DFT results

Compound & Space group & Case & Functional & Remark & Result \\
\hline
Pt$_{6}$Ag$_{3}$AuCu$_{4}$ & P1 & - & DFT (PBEsol) & - & calculated electronic band gap 0.0 eV \\
Ni$_{5}$InTe & P4/mmm & iodine substituting for tellurium, site fraction 1/4 & DFT-LDA & - & mean density of states in a window of roughly ±0.4 eV centred on E$_{F}$ 0.718 states/eV per atom \\
monoclinic La$_{2}$MnNiO$_{6}$ & - & - & SevenNet-0 (machine-learned potential) & - & volume per atom 12 A^3/atom \\
PdAl2 & Pnma & Cd substituting for Al (10-fold site), 1 in 16 & hybrid DFT (HSE06) & - & substitution energy 0.4 eV \\
YAuSi(11$\bar{2}$0) & P$\bar{6}$m2 & t$_{film}$ = 6.4 Å & DFT (PBEsol) & - & vacuum work function 4.2 eV \\
ScZrSi & P4/nmm & neutral antisite scandium on the zirconium sublattice, 24-site supercell, all Δμ = 0 relative to the elemental phases & PET-OMAD-S (machine-learned potential) & - & E$_{f}$ 0.1 eV \\
Ba2CaBiO6 & R-3 & Cd substituting for Ca, 1 in 4 & DFT (r2SCAN) & - & mean density of states in a window of roughly ±0.4 eV centred on E$_{F}$ 0.824 states/eV per atom \\
FePdNi$_{4}$(100) & C2/m & t$_{film}$ = 3.8 Å & hybrid DFT (HSE06) & - & net magnetization 1.3 Bohr magnetons per atom \\
Ta$_{2}$Mo$_{2}$CN$_{3}$ & P3m1 & - & DFT (PBEsol) & - & mean density of states in a window of roughly ±0.4 eV centred on E$_{F}$ 0.318 states/eV per atom \\
La$_{3}$GeS$_{2}$ & Immm & - & rMS-RPBEl & doubtful: it includes the strain energy of another functional's geometry & heat of formation -1.8 eV/atom \\
W$_{2}$Mo$_{9}$(100) & C2/m & t$_{film}$ = 9.6 Å & DFT (PBEsol) & - & vacuum work function 4.4 eV \\
Mn$_{2}$Pt$_{6}$Ni & Fmmm & - & DFT (PBEsol) & not the ground state & mean density of states in a window of roughly ±0.2 eV centred on E$_{F}$ 0.931 states/eV per atom; spin polarization near E$_{F}$ 41.69 %; polycrystalline shear modulus in the Voigt-Reuss-Hill approximation 91.37 GPa; modulus of elasticity (Hill average) 243.2 GPa; highest spin magnetic moment among all atomic sites 3.364 μ_B; Voigt-Reuss-Hill Poisson ratio ν$_{VRH}$ 0.331 \\
Ni$_{2}$Mo$_{3}$O$_{8}$ & P6$_{3}$mc & zinc substituting for nickel (6-fold site), site fraction 1/4 & r²SCAN+rVV10 & - & total magnetic moment per cell 6 μ_B; highest spin magnetic moment among all atomic sites 1.653 μ_B \\
YbAu$_{2}$Si$_{2}$(100) & I4/mmm & t$_{film}$ = 4.3 Å & hybrid DFT (HSE06) & doubtful & mean density of states in a window of roughly ±0.2 eV centred on E$_{F}$ 0.488 states/eV per atom \\
ZrPo(10$\bar{1}$0) & P6$_{3}$/mmc & t$_{film}$ = 16.3 Å & DFT (r2SCAN) & - & vacuum work function 3.6 eV \\
NaBeP(11$\bar{2}$0) & P6$_{3}$/mmc & t$_{film}$ = 3.7 Å & hybrid DFT (HSE06) & - & ionization potential 4.3 eV \\
FeSi2 & Cmce & Cu substituting for Si (site 1 of 2), 1 in 16 & DFT (r2SCAN) & - & lattice parameter along the a axis 9.830 angstrom; lattice constant b 7.733 angstrom; cell length c 7.806 angstrom; average distance from the impurity site to the 9 nearest atoms 2.449 angstrom; change in cell volume per atom 1.186 % \\
Mg$_{2}$AgAlTe$_{4}$ & I$\bar{4}$2m & antimony substituting for tellurium, site fraction 1/20 & DFT (r2SCAN) & - & lattice parameter along the a axis 6.439 angstrom; cell length c 12.47 angstrom; average distance from the impurity site to the 4 nearest atoms 2.763 angstrom; change in cell volume per atom 0.123 % \\
K$_{2}$PdSe$_{2}$ & C2/m & - & DFT (r2SCAN) & - & lattice parameter along the a axis 8.328 angstrom; lattice constant b 9.680 angstrom; cell length c 3.771 angstrom \\
CoPd2 & I4/mmm & (001) surface, 5.5 Å film & DFT (r2SCAN) & - & net magnetization 0.9 Bohr magnetons per atom \\
MnRh$_{2}$Ga(110) & Fm$\bar{3}$m & t$_{film}$ = 6.3 Å & DFT-LDA & doubtful & spin polarization near E$_{F}$ 36.91 % \\
Ti$_{8}$Ta$_{6}$Al & R$\bar{3}$ & - & EAM (force field) & without LO-TO splitting & highest-frequency Γ mode without LO–TO splitting 282 cm⁻¹ \\
Cu3Au-type TiPt$_{3}$ & - & gold substituting for titanium, site fraction 1/8 & DFT (r2SCAN) & doubtful & substitution energy 2.8 eV \\
CsRb3Cd2Sn2 & Pm & neutral Rb vacancy (site 1 of 3), 32-atom cell & hybrid DFT (HSE06) & doubtful & total magnetic moment per cell 1 μ_B \\
CdHgSSe & P3m1 & neutral mercury monovacancy (next to 3 S and 1 Se), 36-site supercell, all Δμ = 0 relative to the elemental phases & r²SCAN+D4 & - & E$_{f}$ 2.6 eV \\
Ta$_{4}$W$_{5}$ & I4/mmm & niobium substituting for tungsten (next to 8 W), site fraction 1/15 & PET-OMAD-S (machine-learned potential) & - & substitution energy 0.0 eV \\
PdNi$_{4}$ & - & film, in (100) orientation,, ≈7-Å-thick layer, film plane {211} in the underlying cubic frame, outermost Ni exchanged for Co & WC & - & mean density of states in a window of roughly ±0.2 eV centred on E$_{F}$ 1.615 states/eV per atom; spin polarization near E$_{F}$ -80.20 %; highest spin magnetic moment among all atomic sites 1.932 μ_B \\
Ir$_{3}$Rh(100) & I4/mmm & t$_{film}$ = 7.6 Å & BLYP & - & vacuum work function 4.9 eV \\
RbTe & P$\bar{6}$2m & neutral rubidium self-interstitial, 36-atom host supercell & DFT (r2SCAN) & - & maximum host-atom displacement Δr$_{max}$ 0.389 angstrom \\
Ti$_{3}$Nb$_{3}$GeSi$_{2}$ & - & film, in (10$\bar{1}$0) orientation,, film thickness ~12 Å, plane indexed on the ordered lattice & DFT (PBEsol) & - & calculated electronic band gap 0.0 eV \\
Ta$_{2}$WN$_{3}$ & P3 & titanium substituting for tungsten, site fraction 1/6 & DFT (PBEsol) & - & mean density of states in a window of roughly ±0.4 eV centred on E$_{F}$ 0.327 states/eV per atom \\
HfNH(110) & F$\bar{4}$3m & t$_{film}$ = 10.4 Å & TASK & - & ionization potential 4.3 eV \\